Computed values

Within BEEF-vdW on rev-vdW-DF2 geometries, an ordered monolayer of the phosphonic acid C11H25O3P (R-PO(OH)2 → RPO3H* + H*, R = undecyl, H* on a surface anion) on bare α-Al2O3(0001) slab (remark: this kind of calculation missed its lab check; at one density or more, protons moved, so the layer isn't quite the equation's product; at one density or more, includes a rearrangement of the surface) is found to have a surface density that minimises the energy per adsorbed molecule (2.56, 3.41 and 5.11 compared) of 2.56 molecules/nm². NiAl in Pm-3m (in tension along [110], other stresses relaxed) was studied in r²SCAN (remark: past the first instability in r2SCAN), where its lateral strain normal to both the tensile axis and [001] at 10% elongation equals 0.9 %, its lateral strain normal to both the tensile axis and [001] at 12.5% elongation equals 0.9 %, its lateral strain normal to both the tensile axis and [001] at 15% elongation equals 1.0 %, its lateral strain normal to both the tensile axis and [001] at 17.5% elongation equals 0.9 %, its lateral strain normal to both the tensile axis and [001] at 20% elongation equals 0.8 % and its lateral strain normal to both the tensile axis and [001] at 22.5% elongation equals 0.7 %. The nearest metal to an H on metal at an O vacancy holding one H (charge +1) in a-InGaZnO4 at a low density of 4.75 g/cm³ was studied in HSE06 ΔSCF on r2SCAN geometries (remark: not checked against measurements; a learned potential made the glass; some sites include a lasting rearrangement of the glass), where its site-to-site variation (1σ) in the Ga 2p core-level shift across the 12 sites where the atom in question is Ga equals 0.31 eV and its site-to-site variation (1σ) in the In 3d core-level shift across the 7 sites where the atom in question is In equals 0.22 eV. the gas-phase dissociation Co(CO)(NO)(CNMe)⁺ → Co(CO)(NO) + CNMe⁺ (CNMe: methyl isocyanide) was studied in ωB97M-V//ωB97X-D3(BJ) (remark: not checked against measurements; spin-contaminated), where its E_diss at 0 K equals 6.51 eV. an interstitial H atom beneath the Ru(10-10) surface (H: 1.4 at./nm², strongest-binding site 2.15–4.3 Å deep) was studied in rev-vdW-DF2, where its largest shift in a host atom's position equals 0.06 Å and its lattice distortion energy of the host equals 0.10 eV. The reaction [C2H3O2]* + MoOF4 → F* + [C2H3O2]MoOF3 at a full inhibitor layer of acetic acid (bound by AcOH + OH* → C2H3O2* + H2O; 3.4 per nm²) on amorphous SiO2 with 4.1 OH per nm² (1.45 nm² cell) was studied in optB88-vdW//r2SCAN+rVV10 (remark: not checked against measurements; one patch of a glass that a learned potential made; the slab has a lower form), where its ΔE_rxn (separated reactants → adsorbed products) equals -1.25 eV and its ΔEr for non-interacting reactants going to non-interacting products equals -0.10 eV. B_i in monoclinic hafnium oxide in P21/c (N↑ − N↓ equivalent to 1 μB at q = +2 and 0 μB at q = +1, higher-lying local minimum at q = +2) was studied in DD-r2SCAN (remark: one charge is never the lowest (negative U); the host also self-traps holes; such values missed their lab check), where its emission linewidth at 0 K for hole capture by the +1 charge state equals 0.60 eV. the carbon-depositing step CNH2* → NH2* + C* on silicon-terminated TaSi2(10-12) was studied in rev-vdW-DF2 (remark: this method missed its lab check; the surface itself rearranges), where its intrinsic activation energy of the surface step, from the adsorbed reactant equals 1.16 eV. Within PBEsol ΔSCF on HSE06 geometries, a Ga atom (bonded to 4 N at 1.93 to 2.02 Å; 1.6 Å into the GaN from the interface at the N face (000-1) of GaN) in a stack of HfO2 on (0001) GaN (remark: atoms' shifts narrowly missed their lab check; one small model of the interface) is found to have a ΔEB(Ga 2p) referenced to the average line position inside the GaN of -0.05 eV, an initial-state contribution to the Ga 2p core-level shift relative to the mean line inside the GaN of 0.00 eV and a final-state part of the Ga 2p CLS (vs. GaN interior mean) of -0.05 eV. Within rev-vdW-DF2, a supported Ir_6 cluster on 1L PtSe2 (1T polytype) (non-reacted adsorption configuration) (remark: the same calculation in r2SCAN+rVV10 missed its lab check; rests on an intact structure that is metastable against reacting with the surface; the program warned about an electronic state) is found to have an energy of the heaped or upright form less the flat-lying form of -0.37 eV. Within ωB97X-D3(BJ), gaseous GaMeEt⁺ (singlet, cation of: ethyl(methyl)gallium) is found to have a zero-point energy EZP of 2.766 eV. Within LAK on r2SCAN geometries, an O atom (bonded to 3 In and 1 Zn; to 3 In without the defect; 3.78 Å from the defect) at interstitial H (charge -1; as H on metal; nearest metals Zn at 1.6 Å, In at 2.1 Å, Ga at 2.7 Å, In at 2.8 Å and In at 3.3 Å) in amorphous In-Ga-Zn-O (In:Ga:Zn = 2:2:1) (remark: such values missed their lab check; a learned potential made the glass; usually not the lowest form at this charge; includes a lasting rearrangement of the glass) is found to have a ¹⁷O NMR quadrupolar coupling parameter C_Q of -3.04 MHz. Within rev-vdW-DF2, Mo(N(CH3)2)4 adsorbed on Mo(110) precovered with 4.6 NH per nm² (supercell area of 1.75 nm²) (remark: this method missed its lab check on clean surfaces) is found to have an adsorbate binding energy (negative = attractive) of -2.92 eV. Within optB88-vdW on rev-vdW-DF2 geometries, an ordered monolayer of the phosphonic acid C12H27O3P (R-PO(OH)2 → RPO3H* + ½ H2, R = dodecyl) on pristine Rh(111) (coverage 4.6 molecules nm⁻², 2 per surface cell) (remark: not checked against measurements) is found to have an energy of reaction per attached molecule starting from the unfunctionalised substrate and the gas (negative if downhill) of -2.88 eV. Within r2SCAN+rVV10, strontium-doped Hf0.5Zr0.5O2 in the polar Pca2_1 phase, Sr on 3.12% of cation sites with compensating V_O on 1.56% of O sites (biaxially strained (+2%) (111) film, one Zr16Hf15SrO63 special quasi-random supercell, monodomain state, direction 1 the long axis and direction 3 the polar axis, with P measured from fluorite) (remark: not checked against measurements) is found to have an effective thin-film piezoelectric coefficient d33,f (substrate-clamped, along the surface normal) of -1.07 pm/V. Within PBE0-D3(BJ)//ωB97X-D3(BJ), the reaction SbH2Br(g) + e⁻ → SbHBr⁺(g) + H(g) + 2e⁻ (remark: not checked against measurements) is found to have a thermochemical threshold at 0 K of 10.94 eV.